First-principles data

Calculations on the aqueous cleavage of the Ga-As bond of Ga(OH)2(H2O)-AsH2 (a cluster model of GaAs) by OH⁻ (3 further explicit waters, etchant at 1 mol/L, hydrolysis) with r2SCAN-D4/SMD//B3LYP-D4 (remark: this method missed its lab check; includes the metal's uptake of water; the metal may hold too few waters) yield a Gibbs energy of the reactant complex relative to the separated reactants (25 °C) of -52.1 kJ/mol, a Gibbs energy of the first transition state relative to the separated reactants (Ga-O forms and Ga-As breaks, 25 °C) of 28.8 kJ/mol, a Gibbs energy of the intermediate relative to the separated reactants (with the bond broken and no new group other than water on the metal, 25 °C) of 13.6 kJ/mol, a Gibbs energy of the second transition state relative to the separated reactants (H transfer, 25 °C) of 7.7 kJ/mol and a Gibbs energy of the product complex relative to the separated reactants (25 °C) of -50.7 kJ/mol.

With HSE06 on r2SCAN geometries, we obtain for an In atom (bonded to 6 O; 3.95 Å from the defect) at interstitial H (charge +1; as a hydroxyl; nearest metals Zn at 2.5 Å, Zn at 2.6 Å, Ga at 2.7 Å, In at 2.7 Å and In at 2.9 Å) in amorphous phase of In-Ga-Zn-O with 2:2:1 cation stoichiometry (remark: such values missed their lab check, which had only other elements; a learned potential made the glass) a quadrupole coupling C_Q of ¹¹⁵In of 146 MHz.

Calculations on the reaction RuO(MeCp)* → RuO* + (MeCp)* on Ru(0001) with harmonic transition-state theory on rev-vdW-DF2 (remark: this method missed its lab check on barriers; DFT didn't follow the whole path) yield a log10 of the forward rate constant in s⁻¹ (200 °C) of 1.2, a log10 of the forward rate constant in s⁻¹ (300 °C) of 3.1, a log10 of the forward rate constant in s⁻¹ (400 °C) of 4.5 and a log10 of the backward rate constant in s⁻¹ (300 °C, per site at unit coverages) of 1.2.

With ωB97M-V//ωB97X-D3(BJ), we obtain for the gas-phase dissociative ionization e⁻ + S(OH)(OEt) → S(OH)⁺ + OEt + 2 e⁻ (remark: not checked against measurements; a structure keeps a stray imaginary mode) a thermochemical threshold energy at 0 K of 12.15 eV.

With LAK on r2SCAN geometries, we obtain for a Zn atom (bonded to 4 O; 3.17 Å from the defect) at an O vacancy (charge +2; the missing O was bonded to 2 In and 1 Zn; nearest metals In at 2.0 Å, In at 2.1 Å, Zn at 2.3 Å, Ga at 3.1 Å and Zn at 3.2 Å) in low-density non-crystalline InGaZnO4 (mass density 5.24 g/cm³) (remark: such values missed their lab check; a learned potential made the glass; includes a lasting rearrangement of the glass) a quadrupole coupling C_Q of ⁶⁷Zn of 28.1 MHz.

Calculations on wurtzite AlN containing 8.33 at.% boron relative to total cations (stress-free, one quasi-random Al44B4N48 cell) with HSE06 (remark: not checked against measurements) yield a lattice constant a of 3.061 Å and a lattice constant c of 4.900 Å.

Calculations on the reaction CH3S* + H* → MeSH at a full inhibitor layer of methanethiol (bound by MeSH + OH* → CH3S* + H2O; 3.3 per nm²) on a-HfO2 with an OH site density of 6.7 sites/nm² (1.19 nm² cell) with transition-state theory on rev-vdW-DF2//r2SCAN+rVV10 (remark: r2SCAN+rVV10 missed its lab check on layers' densities and losses; an unconfirmed saddle; one patch of a glass that a learned potential made; with estimated vibrations) yield a Arrhenius activation energy of the forward reaction (250 °C) of 0.76 eV, a log10 of the rate constant of the forward reaction in s⁻¹ (250 °C) of 6.1 and a log10 of the reverse rate constant in s⁻¹ (250 °C) of 12.3.

Calculations on a single Zr_Al defect 4.7 Å beneath the Al-terminated (001) surface of θ-CuAl2 with BEEF-vdW on rescaled rev-vdW-DF2 geometries (remark: the same calculation in rev-vdW-DF2 missed its lab check on pure metals) yield a substitution energy (Zr taken from solid Zr, Al returned to solid Al) of -0.58 eV.